compound; symmetry; method; result
Ga3PTe3; C2221; r2SCAN with spin-orbit coupling; "Rashba coefficient of the conduction edge in r2SCAN 0.38 eV Å; share of the conduction edge's spins on one axis in r2SCAN 59 %; overall share of the conduction edge's spins on one axis in r2SCAN 58 %; valley splitting of the valence edge in r2SCAN 0.000 meV"
AgHg2ITe2; Imm2; r2SCAN with spin-orbit coupling; "Rashba coefficient of the conduction edge in r2SCAN 1.07 eV Å; share of the conduction edge's spins on one axis in r2SCAN 59 %; overall share of the conduction edge's spins on one axis in r2SCAN 59 %; valley splitting of the valence edge in r2SCAN 0.000 meV"
ClGeI2Tl; Cc; r2SCAN with spin-orbit coupling; "Rashba coefficient of the conduction edge in r2SCAN 0.20 eV Å; share of the conduction edge's spins on one axis in r2SCAN 86 %; overall share of the conduction edge's spins on one axis in r2SCAN 81 %; valley splitting of the valence edge in r2SCAN 0.000 meV"
Li3MgSb3Zn2; Imm2; r2SCAN with spin-orbit coupling; "Rashba coefficient of the conduction edge in r2SCAN 0.05 eV Å; valley splitting of the valence edge in r2SCAN 0.000 meV"
In2Se2Te; Cc; r2SCAN with spin-orbit coupling; "Rashba coefficient of the conduction edge in r2SCAN 0.29 eV Å; share of the conduction edge's spins on one axis in r2SCAN 79 %; overall share of the conduction edge's spins on one axis in r2SCAN 79 %; valley splitting of the valence edge in r2SCAN 0.000 meV"
S4SnSr3; R3m; r2SCAN with spin-orbit coupling; "Rashba coefficient of the conduction edge in r2SCAN 1.44 eV Å; share of the conduction edge's spins on one axis in r2SCAN 50 %; overall share of the conduction edge's spins on one axis in r2SCAN 50 %; valley splitting of the valence edge in r2SCAN 0.000 meV"
PbTeO3; P41; r2SCAN with spin-orbit coupling; "Rashba coefficient of the conduction edge in r2SCAN 0.66 eV Å; share of the conduction edge's spins on one axis in r2SCAN 43 %; overall share of the conduction edge's spins on one axis in r2SCAN 41 %; valley splitting of the valence edge in r2SCAN 0.000 meV"
CuNbCl6; R3; r2SCAN with spin-orbit coupling; "Rashba coefficient of the conduction edge in r2SCAN 0.09 eV Å; share of the conduction edge's spins on one axis in r2SCAN 94 %; overall share of the conduction edge's spins on one axis in r2SCAN 70 %; valley splitting of the valence edge in r2SCAN 0.000 meV"
BaLaInTe3; Imm2; r2SCAN with spin-orbit coupling; "Rashba coefficient of the conduction edge in r2SCAN 0.05 eV Å; share of the conduction edge's spins on one axis in r2SCAN 67 %; overall share of the conduction edge's spins on one axis in r2SCAN 48 %; valley splitting of the valence edge in r2SCAN 0.000 meV"
AsCaHgSbSr; Cmc21; r2SCAN with spin-orbit coupling; "Rashba coefficient of the conduction edge in r2SCAN 1.20 eV Å; share of the conduction edge's spins on one axis in r2SCAN 91 %; overall share of the conduction edge's spins on one axis in r2SCAN 90 %; valley splitting of the valence edge in r2SCAN 0.000 meV"
CuITeZn; R3m; r2SCAN with spin-orbit coupling; "Rashba coefficient of the conduction edge in r2SCAN 0.20 eV Å; share of the conduction edge's spins on one axis in r2SCAN 50 %; valley splitting of the valence edge in r2SCAN 0.000 meV"
Li2S4SbY; C2; r2SCAN with spin-orbit coupling; "Rashba coefficient of the conduction edge in r2SCAN 3.05 eV Å; share of the conduction edge's spins on one axis in r2SCAN 100 %; overall share of the conduction edge's spins on one axis in r2SCAN 100 %; valley splitting of the valence edge in r2SCAN 0.000 meV"
Ba2PbO3; P2; r2SCAN with spin-orbit coupling; "Rashba coefficient of the conduction edge in r2SCAN 1.03 eV Å; share of the conduction edge's spins on one axis in r2SCAN 99 %; overall share of the conduction edge's spins on one axis in r2SCAN 99 %; valley splitting of the valence edge in r2SCAN 0.000 meV"
InLiS2; Pmc21; r2SCAN with spin-orbit coupling; "Rashba coefficient of the conduction edge in r2SCAN 0.00 eV Å; valley splitting of the valence edge in r2SCAN 0.000 meV"
CsPbF3; R3c; r2SCAN with spin-orbit coupling; "Rashba coefficient of the conduction edge in r2SCAN 1.53 eV Å; share of the conduction edge's spins on one axis in r2SCAN 50 %; overall share of the conduction edge's spins on one axis in r2SCAN 50 %; valley splitting of the valence edge in r2SCAN 0.000 meV"
Se4SnSrZn; I222; r2SCAN with spin-orbit coupling; "Rashba coefficient of the conduction edge in r2SCAN 0.06 eV Å; share of the conduction edge's spins on one axis in r2SCAN 62 %; overall share of the conduction edge's spins on one axis in r2SCAN 62 %; valley splitting of the valence edge in r2SCAN 0.000 meV"
BrGeI2Tl; Pc; r2SCAN with spin-orbit coupling; "Rashba coefficient of the conduction edge in r2SCAN 0.83 eV Å; share of the conduction edge's spins on one axis in r2SCAN 65 %; overall share of the conduction edge's spins on one axis in r2SCAN 62 %; valley splitting of the valence edge in r2SCAN 0.000 meV"
InLiPo2; I-42d; r2SCAN with spin-orbit coupling; "Rashba coefficient of the conduction edge in r2SCAN 1.55 eV Å; share of the conduction edge's spins on one axis in r2SCAN 50 %; overall share of the conduction edge's spins on one axis in r2SCAN 50 %; valley splitting of the valence edge in r2SCAN 0.000 meV"
Br4CdPo2Sb2; P3m1; r2SCAN with spin-orbit coupling; "Rashba coefficient of the conduction edge in r2SCAN 0.61 eV Å; share of the conduction edge's spins on one axis in r2SCAN 50 %; overall share of the conduction edge's spins on one axis in r2SCAN 50 %; valley splitting of the valence edge in r2SCAN 0.000 meV"
Ag2HgI2S; Cmc21; r2SCAN with spin-orbit coupling; "Rashba coefficient of the conduction edge in r2SCAN 0.05 eV Å; share of the conduction edge's spins on one axis in r2SCAN 91 %; overall share of the conduction edge's spins on one axis in r2SCAN 91 %; valley splitting of the valence edge in r2SCAN 0.000 meV"